Computed values

Crystal; Symmetry; System; Functional; Cell volume per atom [Å^3/atom]
MgAlGaO4; Imma; -; PBEsol; 10.0
WSiGe; P3_212; -; r2SCAN; 14.2
Al4GaSb4As; Imm2; -; r2SCAN; 27.9
molybdenum dinitride; P-6m2; +1.5% biaxial strain in the (0001) plane; PBEsol; 9.5
Zr2SiGeO8; I-4m2; -; PBEsol; 11.3
Ca6AgAuAl4; I4/mmm; -; PET-OMat-S (machine-learned potential); 25.4
BeHgGeSe4; I-4; -; r2SCAN; 24.3
KZn4Sb3; P4/mmm; -; r2SCAN; 26.4